{"compound": "calcium tetrafluoroborate", "space_group": "I4̄m2", "method": "PBE0", "computed band gap [eV]": 11.65}
{"compound": "Zr₂TaRe₃(101̄7) surface", "space_group": "R3̄m", "method": "r2SCAN", "E_vac − EF [eV]": 3.73}
{"compound": "SrMg2P2", "space_group": "P-3m1", "method": "r2SCAN", "G-modulus [GPa]": 45, "Young modulus [GPa]": 107}
{"compound": "Ra2ZnTeO6", "space_group": "Fm-3m", "method": "r2SCAN", "bulk elastic modulus [GPa]": 124}
{"compound": "Na₂NiSnO₄", "space_group": "P2/c", "method": "r2SCAN+U", "highest magnetic moment on any atom [μ_B]": 1.70, "Js [T]": 0.00, "energy by which FM order is favored over the best competing order [meV per magnetic atom]": -2}
{"compound": "NaInSe2", "space_group": "I-42d", "method": "r2SCAN", "density [g/cm3]": 4.05, "energy relative to competing phases [meV/atom]": 9, "crystal binding energy relative to isolated atoms [eV/atom]": 3.14}
{"compound": "RhBi₂(100) surface", "space_group": "P2₁/c", "method": "r2SCAN", "surface energy γ [J/m^2]": 0.75}
{"compound": "pyrochlore Lu2Ge2O7", "space_group": "Fd-3m", "system": "neutral O vacancy, O-rich", "method": "r2SCAN", "energy of formation [eV]": 5.28}
{"compound": "Fe₃Al₄N₅", "space_group": "C222", "system": "elements: metals", "method": "r2SCAN", "energy cost of the most favourable interchange of two atoms of different species [eV]": 1.45}
{"compound": "AcInO₃", "space_group": "P6₃cm", "system": "neutral O vacancy defect", "method": "r2SCAN", "vacancy-induced change in total magnetic moment [μ_B]": 0.00}
{"compound": "Ti(PO₃NH₃)(PO₄)", "space_group": "P3", "method": "r2SCAN+D4", "G-modulus [GPa]": 35, "Young modulus [GPa]": 81}
{"compound": "Al₁₇P₁₈H₃", "space_group": "Cm", "method": "r2SCAN", "computed band gap [eV]": 2.08}
{"compound": "GdHO", "space_group": "P4/nmm", "method": "r2SCAN", "density [g/cm3]": 7.00, "energy relative to competing phases [meV/atom]": 39, "crystal binding energy relative to isolated atoms [eV/atom]": 5.44}
{"compound": "Lu₇HfW₁₁SbO₄₈", "space_group": "P1", "method": "r2SCAN", "formation energy from the elements [eV/atom]": -2.77}
{"compound": "CsTa₉W₄GaBi₄", "space_group": "P2/m", "method": "r2SCAN", "density [g/cm3]": 12.75, "energy relative to competing phases [meV/atom]": 88, "crystal binding energy relative to isolated atoms [eV/atom]": 6.18, "electronic density of states at the Fermi level N(EF) [per eV per atom]": 0.58}
{"compound": "Mg₅Zn₃Ta₄O₁₈", "space_group": "P3", "method": "r2SCAN", "formation energy from the elements [eV/atom]": -2.80}
{"compound": "Ca₂AgCd₃As₄", "space_group": "P3̄m1", "method": "a learned potential, on slabs that it relaxed and DFT didn't", "⟨γ⟩_Wulff (MLIP-relaxed slabs, not DFT-relaxed) [J/m^2]": 0.65, "percentage area of the dominant form in the equilibrium habit, from slabs optimised with a machine-learned interatomic potential and not DFT [%]": 79, "flatness of the equilibrium crystal shape from slabs relaxed with a machine-learning potential rather than DFT": 1.01, "elongation of the equilibrium crystal shape from slabs relaxed with a machine-learned potential rather than DFT": 1, "Wulff particle sphericity Ψ (surface slabs relaxed by a machine-learning force field, not DFT)": 0.87}
{"compound": "TaCd₆Al₂", "space_group": "I4/mmm", "method": "r2SCAN", "cell volume per atom [Å3/atom]": 19.8}
{"compound": "Ca₃SbO(110) surface", "space_group": "Pm3̄m", "method": "r2SCAN", "E_vac − EF [eV]": 3.03}
{"compound": "Fe₅Al₄O₂N₃", "space_group": "P4̄m2", "method": "r2SCAN", "cell volume per atom [Å3/atom]": 11.5}
{"compound": "ε-copper(I) antimonide(001) surface", "method": "RPBE", "ΔE_O (RPBE) [eV]": 1.25}
{"compound": "yellow indium monochloride", "method": "r2SCAN+rVV10", "net magnetic moment μ [μB per atom]": 0.00}
{"compound": "Li2CdGeO4", "space_group": "Pc", "method": "SCAN", "formation energy from the elements [eV/atom]": -1.92}
{"compound": "MgSe", "space_group": "Cmmm", "method": "r2SCAN", "cell volume per atom [Å3/atom]": 21.9}